Simulation summary

| formula | symmetry | case | functional | remark | result |
|---|---|---|---|---|---|
| orthorhombic Fe3Mn2 | Fmmm, orthorhombic | +2.4% [010] uniaxial strain, lateral dimensions fixed | PET-OMat-S (machine-learned potential) | - | energy relative to the unstrained structure 5.403 meV per atom; uniaxial stress σ (positive in tension) 6.269 GPa |
| dhcp aluminium | - | - | DFT-LDA | - | DOS near EF (about ±0.2 eV) 0.398 states/eV per atom; average electron speed at the Fermi level 13.04 10⁵ m/s |
| tetragonal AlBi2Pd3Cl2 | I-4m2, tetragonal | - | PBE+D3(BJ) | - | a-axis length 3.620 angstrom; c lattice constant 26.60 angstrom; density 7.958 g/cm³; average nearest-neighbour interatomic distance 2.699 angstrom; shortest bond length from Cl to its first coordination sphere 2.774 angstrom; distance from Cl to its farthest first-shell neighbor 2.774 angstrom |
| Ge2PBr | - | 2D sheet, isotropic in-plane strain of -2% | HSE03 | - | computed smallest direct gap 1.657 eV |
| orthorhombic RbCsSiBrI5 | Imm2, orthorhombic | +2.4% equibiaxial strain in (001), other strain components zero | r²SCAN | - | computed smallest direct gap 0.759 eV |
| niobium(IV) selenide | - | 2D sheet | GGA-PBEsol | without LO-TO splitting | maximum zone-center phonon frequency (no LO-TO splitting) 295 cm-1 |
| Ti4WC5 | R-3m | - | GGA-PBEsol | - | DOS near EF (about ±0.2 eV) 0.246 states/eV per atom |
| monoclinic LaMg4NaAs4 | P2/m, monoclinic | - | r²SCAN | - | computed band-gap energy 1.22 eV |
| trigonal ZnHg2Mg3S6 | P3m1, trigonal | - | PBE+D4 | - | atomic volume 23.5 Å^3/atom |
| SnTiS2Se2 | - | 2D sheet | GGA-PBE | doubtful: it includes the strain energy of another functional's geometry | ΔHf -0.65 eV atom⁻¹ |
| Sc4GaN5 | R-3m | - | GGA-PBEsol | - | atomic volume 10.8 Å^3/atom |
| monoclinic SnTi2Pb3O9 | Cm, monoclinic | shear strain of +4.5% between the [001] and [010] directions | r²SCAN | doubtful | CBM effective mass 1.84 mₑ |
| trigonal InCuNi | P3m1, trigonal | - | r²SCAN | - | atomic volume 14.9 Å^3/atom |
| trigonal SiGe | P3m1, trigonal | - | GGA-PBE | - | atomic volume 22.0 Å^3/atom |
| zinc-blende AlP | F-43m | - | GGA-PBEsol | - | atomic volume 20.5 Å^3/atom |
| hexagonal NbScAs2Cl2 | P-6m2, hexagonal | - | PBE+D3(BJ) | - | ΔHf -0.65 eV atom⁻¹ |